First-principles data

CrTi₃Se₆S₂ in R3̄m, rhombohedral by the filling of voids (a learned potential's choice of filling) => magnesium uptake in atoms per formula unit 1